Calculations on an In atom (bonded to 5 O; 2.55 Å from the defect) at interstitial H (charge -1; as a hydroxyl; nearest metals In at 2.4 Å, In at 2.4 Å, In at 2.5 Å, In at 2.9 Å and Ga at 3.0 Å) in amorphous mixed oxide of indium, gallium and zinc in the atomic proportions 4:1:1 with HSE06 on r²SCAN geometries (remark: such values missed their lab check, which had only other elements; a learned potential made the glass; metals trap two of the electrons, and in HSE06 such forms are almost never as stable as charge +1; includes a lasting rearrangement of the glass) yield a nuclear quadrupole interaction constant C_Q(¹¹⁵In) of 315 MHz. Calculations on an In atom (bonded to 5 O; 3.76 Å from the defect) at interstitial H (charge +1; as a hydroxyl; nearest metals In at 2.6 Å, Zn at 2.6 Å, In at 2.7 Å, In at 2.9 Å and In at 3.0 Å) in amorphous indium zinc oxide with an atomic In:Zn ratio of 1:1 with r2SCAN (remark: such values missed their lab check, which had only other elements; a learned potential made the glass; includes a lasting rearrangement of the glass) yield a nuclear quadrupole interaction constant C_Q(¹¹⁵In) of 167 MHz and a ηQ of 0.50. With LAK on r²SCAN geometries, we obtain for an In atom (bonded to 5 O and 1 H; to 5 O without the defect; 2.17 Å from the defect) at an O vacancy holding one H (charge +1; as H on metal; the missing O was bonded to 3 In and 1 Zn; nearest metals In at 1.9 Å, In at 2.5 Å, In at 2.5 Å, Zn at 2.6 Å and In at 3.3 Å) in amorphous mixed oxide of indium, gallium and zinc in the atomic proportions 5:1:3 (remark: such values missed their lab check, which had only other elements; a learned potential made the glass; includes a lasting rearrangement of the glass; the sign means little, as η is near 1) a nuclear quadrupole interaction constant C_Q(¹¹⁵In) of 247 MHz. With HSE06 on r²SCAN geometries, we obtain for an In atom (with a share of the trapped electrons; neighbours O at 2.18, 2.26, 2.35 and 2.46 Å; nearest metal Zn at 2.60 Å; 4.01 Å from the defect) at interstitial H (charge -1; as a hydroxyl; nearest metals In at 2.5 Å, Zn at 2.5 Å, In at 2.6 Å, In at 2.6 Å and Zn at 2.7 Å) in amorphous mixed oxide of indium, gallium and zinc in the atomic proportions 2:1:1 (remark: such values missed their lab check, which had only other elements; a learned potential made the glass; metals trap two of the electrons, and in HSE06 such forms are almost never as stable as charge +1) a nuclear quadrupole interaction constant C_Q(¹¹⁵In) of -436 MHz and a ηQ of 0.28. Calculations on an In atom (bonded to 5 O and 1 H; to 5 O without the defect; 2.04 Å from the defect) at interstitial H (charge -1; as H on metal; nearest metals In at 1.8 Å, In at 2.0 Å, In at 3.3 Å, Zn at 3.4 Å and Ga at 3.4 Å) in a-InGaZnO₄ at a low density of 5.53 g/cm³ with LAK on r²SCAN geometries (remark: such values missed their lab check, which had only other elements; a learned potential made the glass; usually not the lowest form at this charge) yield a nuclear quadrupole interaction constant C_Q(¹¹⁵In) of 163 MHz. With HSE06 on r²SCAN geometries, we obtain for an In atom (bonded to 6 O; 3.24 Å from the defect) at an O vacancy holding one H (charge -1; as H on metal; the missing O was bonded to 1 Ga and 2 Zn; nearest metals Zn at 1.6 Å, Zn at 1.9 Å, Ga at 2.0 Å, Zn at 2.9 Å and Ga at 3.3 Å) in amorphous mixed oxide of indium, gallium and zinc in the atomic proportions 1:1:2 (remark: such values missed their lab check, which had only other elements; a learned potential made the glass; it may ionize in a larger cell; metals trap two of the electrons, and in HSE06 such forms are almost never as stable as charge +1) a nuclear quadrupole interaction constant C_Q(¹¹⁵In) of 201 MHz. With HSE06 on r²SCAN geometries, we obtain for an In atom (bonded to 5 O at 2.09 to 2.27 Å) in amorphous indium gallium oxide with an atomic In:Ga ratio of 3:1 (quenched structure 1, no defects) (remark: such values missed their lab check, which had only other elements; a learned potential made the glass) a nuclear quadrupole interaction constant C_Q(¹¹⁵In) of -188 MHz. Calculations on an In atom (bonded to 5 O; 2.89 Å from the defect) at interstitial H (charge +1; as a hydroxyl; nearest metals Zn at 2.3 Å, Zn at 2.4 Å, Ga at 2.5 Å, In at 2.9 Å and In at 2.9 Å) in amorphous mixed oxide of indium, gallium and zinc in the atomic proportions 2:1:3 with LAK on r²SCAN geometries (remark: such values missed their lab check, which had only other elements; a learned potential made the glass) yield a nuclear quadrupole interaction constant C_Q(¹¹⁵In) of 174 MHz. Calculations on an In atom (bonded to 6 O at 2.16 to 2.34 Å) in amorphous mixed oxide of indium, gallium and zinc in the atomic proportions 2:2:1 (quenched structure 5, no defects) with r²SCAN with semicore states (remark: such values missed their lab check, which had only other elements; a learned potential made the glass) yield a nuclear quadrupole interaction constant C_Q(¹¹⁵In) of 158 MHz. With HSE06 on r²SCAN geometries, we obtain for an In atom (bonded to 4 O and 1 H; to 5 O without the defect; 2.22 Å from the defect) at an O vacancy holding one H (charge +1; as H on metal; the missing O was bonded to 2 In and 1 Ga; nearest metals Ga at 1.8 Å, In at 2.1 Å, In at 2.2 Å, Ga at 3.1 Å and Ga at 3.2 Å) in amorphous mixed oxide of indium, gallium and zinc in the atomic proportions 1:3:2 (remark: such values missed their lab check, which had only other elements; a learned potential made the glass) a nuclear quadrupole interaction constant C_Q(¹¹⁵In) of 384 MHz. Calculations on an In atom (bonded to 5 O; 3.15 Å from the defect) at an O vacancy (charge +2; the missing O was bonded to 3 In; nearest metals In at 2.6 Å, In at 2.6 Å, In at 2.7 Å, In at 3.1 Å and In at 3.5 Å) in amorphous mixed oxide of indium, gallium and zinc in the atomic proportions 3:1:1 with r2SCAN (remark: such values missed their lab check, which had only other elements; a learned potential made the glass) yield a nuclear quadrupole interaction constant C_Q(¹¹⁵In) of -111 MHz and a ηQ of 0.77. Calculations on an In atom (bonded to 5 O; 3.06 Å from the defect) at interstitial H (charge +1; as a hydroxyl; nearest metals In at 2.9 Å, In at 2.9 Å, In at 2.9 Å, In at 3.1 Å and In at 3.1 Å) in amorphous In₂O₃ with LAK on r²SCAN geometries (remark: such values missed their lab check, which had only other elements; a learned potential made the glass) yield a nuclear quadrupole interaction constant C_Q(¹¹⁵In) of -169 MHz. With LAK on r²SCAN geometries, we obtain for an In atom (bonded to 6 O; 3.20 Å from the defect) at interstitial H (charge -1; as a hydroxyl; nearest metals Ga at 2.4 Å, In at 2.7 Å, In at 2.8 Å, In at 2.8 Å and In at 3.2 Å) in amorphous In-Ga oxide (In:Ga = 2:1) (remark: such values missed their lab check, which had only other elements; a learned potential made the glass; it may ionize in a larger cell; metals trap two of the electrons, and in HSE06 such forms are almost never as stable as charge +1) a nuclear quadrupole interaction constant C_Q(¹¹⁵In) of -187 MHz. With LAK on r²SCAN geometries, we obtain for an In atom (bonded to 6 O; 3.13 Å from the defect) at interstitial H (charge -1; as H on metal; nearest metals Ga at 1.6 Å, Ga at 2.0 Å, Ga at 2.4 Å, In at 3.1 Å and Ga at 3.2 Å) in amorphous indium gallium oxide with an atomic In:Ga ratio of 1:5 (remark: such values missed their lab check, which had only other elements; a learned potential made the glass; usually not the lowest form at this charge) a nuclear quadrupole interaction constant C_Q(¹¹⁵In) of 138 MHz. With HSE06 on r²SCAN geometries, we obtain for an In atom (with a share of the trapped electrons; neighbours O at 2.09, 2.12, 2.15 and 2.50 Å; nearest metal In at 2.92 Å; 3.59 Å from the defect) at interstitial H (charge -1; as a hydroxyl; nearest metals Ga at 2.4 Å, In at 2.8 Å, In at 2.9 Å, In at 3.1 Å and Ga at 3.1 Å) in amorphous mixed oxide of indium, gallium and zinc in the atomic proportions 3:2:1 (remark: such values missed their lab check, which had only other elements; a learned potential made the glass; metals trap two of the electrons, and in HSE06 such forms are almost never as stable as charge +1; includes a lasting rearrangement of the glass) a nuclear quadrupole interaction constant C_Q(¹¹⁵In) of 187 MHz and a ηQ of 0.61. Calculations on an In atom (bonded to 4 O and 1 H; to 5 O without the defect; 2.06 Å from the defect) at an O vacancy holding one H (charge -1; as H on metal; the missing O was bonded to 2 In and 2 Zn; nearest metals Zn at 1.8 Å, Zn at 1.9 Å, In at 2.1 Å, In at 2.5 Å and Zn at 3.6 Å) in amorphous In-Ga-Zn oxide (In:Ga:Zn = 4:2:3) with r2SCAN (remark: such values missed their lab check, which had only other elements; a learned potential made the glass; it may ionize in a larger cell; metals trap two of the electrons, and in HSE06 such forms are almost never as stable as charge +1; the sign means little, as η is near 1) yield a nuclear quadrupole interaction constant C_Q(¹¹⁵In) of 364 MHz and a ηQ of 0.96.